SnSiC2 (space group P-4m2), +0.5% biaxial strain in the (100) plane
functional: PET-OMat-S (machine-learned potential)
strain energy: 0.794 meV/atom
average in-plane stress (tensile positive): 1.927 GPa

Co4YSrC4 (space group F222), ε_biax = -3% in the (001) plane
functional: PET-OMat-S (machine-learned potential)
strain energy: 15.29 meV/atom
average in-plane stress (tensile positive): -7.035 GPa

Y2Ga2AlInN6 (space group P1), -0.75% uniaxial strain along [001]
functional: PET-OMAD-S (machine-learned potential)
strain energy: 0.307 meV/atom
σ (uniaxial, tension positive): -0.951 GPa

cubic strontium titanate (space group Pm-3m), ε_biax = -0.75% in the (001) plane
functional: DFT (r2SCAN)
strain energy: 1.786 meV/atom
average in-plane stress (tensile positive): -3.075 GPa

lautite (CuAsS), (001) in-plane biaxial strain of +2.25%, no out-of-plane cell relaxation
functional: MACE-MPA-0 (machine-learned potential)
strain energy: 7.235 meV/atom
average in-plane stress (tensile positive): 2.469 GPa

GaInTe2 (space group I4/mcm), [001] axis strained by +2.4%, remaining dimensions unchanged
functional: DFT (PBEsol)
strain energy: 3.459 meV/atom
σ (uniaxial, tension positive): 1.640 GPa

MoWS2Se2 (space group P3m1), uniaxial strain ε = +2% along [11-20]
functional: GFN1-xTB (tight binding)
strain energy: 3.390 meV/atom
σ (uniaxial, tension positive): 2.905 GPa

MoWSe4 (space group Pmmn), [001] axis strained by -4.5%, remaining dimensions unchanged
functional: PBE+D3(BJ)
strain energy: 26.79 meV/atom
σ (uniaxial, tension positive): -10.15 GPa

Zn2MgO3 (space group P3m1), ε_biax = +2.4% in the (0001) plane
functional: PET-MAD-S 1.6 (machine-learned potential)
strain energy: 8.494 meV/atom
average in-plane stress (tensile positive): 4.576 GPa

Sn2Ge3Si7 (space group Cm), uniaxial strain ε = +1.5% along [001]
functional: PET-MAD-S 1.6 (machine-learned potential)
strain energy: 2.369 meV/atom
σ (uniaxial, tension positive): 2.149 GPa

ReSTe (space group F-43m), ε_biax = +0.75% in the (001) plane
functional: SevenNet-0 (machine-learned potential)
strain energy: 0.388 meV/atom
average in-plane stress (tensile positive): 0.364 GPa

Mg3SeTe2 (space group P3m1), ε_biax = -0.5% in the (0001) plane
functional: DFT (PBEsol)
strain energy: 0.340 meV/atom
average in-plane stress (tensile positive): -0.340 GPa

InGa3Sb4 (space group Pm), -3% uniaxial strain along [001]
functional: DFT (PBE)
strain energy: 5.860 meV/atom
σ (uniaxial, tension positive): -1.971 GPa

ZnBeO2 (space group P3m1), uniaxial strain ε = -0.5% along [1-100]
functional: DFT (PBE)
strain energy: 0.136 meV/atom
σ (uniaxial, tension positive): -0.766 GPa

BAlSb2 (space group P-4m2), +1.2% uniaxial strain along [110]
functional: DFT (PBE)
strain energy: 0.741 meV/atom
σ (uniaxial, tension positive): 0.880 GPa

LiGaO2 (space group Pna21), -1% biaxial strain in the (010) plane
functional: PET-OMat-S (machine-learned potential)
strain energy: 1.110 meV/atom
average in-plane stress (tensile positive): -1.599 GPa

Ga2CrMn (space group Fm-3m), strained +2.25% in shear between [110] and [001]
functional: MACE-MPA-0 (machine-learned potential)
strain energy: 1.458 meV/atom
shear stress component: 1.460 GPa

sudburyite (palladium antimonide), ε_biax = +3% in the (10-10) plane
functional: revTPSS
remark: doubtful
strain energy: 12.59 meV/atom

In3Al2As5 (space group Cm), +1.5% biaxial strain in the (001) plane, other dimensions held
functional: SevenNet-0 (machine-learned potential)
strain energy: 4.248 meV/atom
average in-plane stress (tensile positive): 1.625 GPa

AgW3 (space group P2/m), (001) in-plane biaxial strain of +1%, no out-of-plane cell relaxation
functional: EAM (force field)
strain energy: 5.964 meV/atom
average in-plane stress (tensile positive): 5.641 GPa

kesterite CZTS, uniaxial strain ε = -0.8% along [001]
functional: DFT (PBE)
strain energy: 0.240 meV/atom
σ (uniaxial, tension positive): -0.408 GPa

AlInPAs (space group R3m), -0.8% biaxial strain in the (11-20) plane
functional: DFT (r2SCAN)
remark: doubtful: it includes the strain energy of another functional's geometry
strain energy: -1.686 meV/atom

2H-silicon, ε_biax = -1.5% in the (0001) plane
functional: SCC-DFTB (tight binding)
strain energy: 6.579 meV/atom
average in-plane stress (tensile positive): -3.522 GPa

Ga3InTeSe3 (space group P3m1), ε_biax = +1% in the (0001) plane
functional: PBE+D3(BJ)
strain energy: 1.391 meV/atom
average in-plane stress (tensile positive): 0.870 GPa

HfZrSn2S8 (space group C2/m), +0.5% uniaxial strain along [010]
functional: MACE-MPA-0+D3(BJ) (machine-learned potential)
strain energy: 0.141 meV/atom
σ (uniaxial, tension positive): 0.386 GPa

Ge2Sb4SeTe7 (space group Cm), -1.6% uniaxial strain along [010]
functional: rVV10
strain energy: 1.344 meV/atom
σ (uniaxial, tension positive): -0.842 GPa

InGaSeTe (space group Ima2), -3.6% biaxial strain in the (001) plane
functional: PET-OMat-S (machine-learned potential)
strain energy: 11.84 meV/atom
average in-plane stress (tensile positive): -1.778 GPa

Mo2WN3 (space group C2/m), ε_biax = +3% in the (001) plane
functional: PET-MAD-S 1.6 (machine-learned potential)
strain energy: 26.87 meV/atom
average in-plane stress (tensile positive): 13.74 GPa

Ru2Rh (space group Cmcm), -2.4% uniaxial strain along [100]
functional: PET-OMat-S (machine-learned potential)
strain energy: 11.12 meV/atom
σ (uniaxial, tension positive): -11.06 GPa

Fe3SnGe (space group R3m), -2.25% biaxial strain in the (0001) plane, other dimensions held
functional: MACE-MPA-0 (machine-learned potential)
strain energy: 13.64 meV/atom
average in-plane stress (tensile positive): -7.025 GPa

rutile-type ZrO2 (space group P42/mnm), +3.6% biaxial strain in the (001) plane, other dimensions held
functional: DFT (PBEsol)
strain energy: 39.22 meV/atom
average in-plane stress (tensile positive): 12.89 GPa

silica (space group C2/c), [010] axis strained by -4.5%, remaining dimensions unchanged
functional: Tersoff (force field)
strain energy: 9.380 meV/atom
σ (uniaxial, tension positive): -4.181 GPa